Calculated properties

1. Y5Fe (space group C2/m, #12): DFT-r2SCAN resistivity times mean free path along worst axis 58.0 ×10⁻¹⁶ Ω m²
2. Y3CoNi8 (space group R-3m, #166): DFT-r2SCAN resistivity times mean free path along worst axis 22.5 ×10⁻¹⁶ Ω m², spin polarisation of current 28 %
3. Ca8Rh2Ag (space group Cm, #8): DFT-r2SCAN resistivity times mean free path along worst axis 36.9 ×10⁻¹⁶ Ω m²
4. V2RuIr (space group P2_1/m, #11): DFT-r2SCAN resistivity times mean free path along worst axis 19.7 ×10⁻¹⁶ Ω m², spin polarisation of current -4 %
5. Ca2GaSn2 (space group P4/mbm, #127): DFT-r2SCAN resistivity times mean free path along worst axis 25.1 ×10⁻¹⁶ Ω m²
6. CaMgPtIn (space group Amm2, #38): DFT-r2SCAN resistivity times mean free path along worst axis 30.5 ×10⁻¹⁶ Ω m²
7. TiMn6Al6 (space group Imm2, #44): DFT-r2SCAN resistivity times mean free path along worst axis 50.1 ×10⁻¹⁶ Ω m²
8. Ba7Tl3O2 (space group Cmmm): DFT-r2SCAN resistivity times mean free path along worst axis 96.8 ×10⁻¹⁶ Ω m², spin polarisation of current -20 %
9. Ta2Ru5CuB2 (space group P4/mbm, #127): DFT-r2SCAN resistivity times mean free path along worst axis 23.6 ×10⁻¹⁶ Ω m²
10. AgAu3Ga (space group P2_1/m, #11): DFT-r2SCAN resistivity times mean free path along worst axis 13.1 ×10⁻¹⁶ Ω m²
11. Cu5ZnGaAl2 (space group Cmc21): DFT-r2SCAN resistivity times mean free path along worst axis 17.6 ×10⁻¹⁶ Ω m²
12. Ca2Mg3Au9 (space group C222, #21): DFT-r2SCAN resistivity times mean free path along worst axis 21.4 ×10⁻¹⁶ Ω m²
13. SrSn2Se4 (space group Cmcm, #63): r2SCAN+rVV10 resistivity times mean free path along worst axis 264 ×10⁻¹⁶ Ω m²
14. ZnIn3 (space group Pnma, #62): DFT-r2SCAN resistivity times mean free path along worst axis 11.2 ×10⁻¹⁶ Ω m²
15. NiMnSnSe3 (space group P2_1/m, #11): r2SCAN+rVV10 resistivity times mean free path along worst axis 134 ×10⁻¹⁶ Ω m², spin polarisation of current 31 %
16. Sr2Ru2Ga3 (space group C2/m): DFT-r2SCAN resistivity times mean free path along worst axis 41.3 ×10⁻¹⁶ Ω m²
17. La2Ga3 (space group Cmce, #64): DFT-r2SCAN resistivity times mean free path along worst axis 55.3 ×10⁻¹⁶ Ω m²
18. ZrPdCu2 (space group Cmcm): DFT-r2SCAN resistivity times mean free path along worst axis 29.9 ×10⁻¹⁶ Ω m²
19. La3In (space group P6_3/mmc, #194): DFT-r2SCAN resistivity times mean free path along worst axis 33.0 ×10⁻¹⁶ Ω m², spin polarisation of current -19 %
20. MgCo6As3P (space group P-6m2): DFT-r2SCAN resistivity times mean free path along worst axis 102 ×10⁻¹⁶ Ω m²
21. SrLaAu2 (space group Amm2, #38): DFT-r2SCAN resistivity times mean free path along worst axis 31.3 ×10⁻¹⁶ Ω m²
22. Zr2CoNi (space group P-1, #2): DFT-r2SCAN resistivity times mean free path along worst axis 14.0 ×10⁻¹⁶ Ω m²
23. Ta3C (space group R-3m, #166): DFT-r2SCAN resistivity times mean free path along worst axis 29.1 ×10⁻¹⁶ Ω m²
24. Y2NiRh4B4 (space group Fmmm, #69): DFT-r2SCAN resistivity times mean free path along worst axis 24.7 ×10⁻¹⁶ Ω m²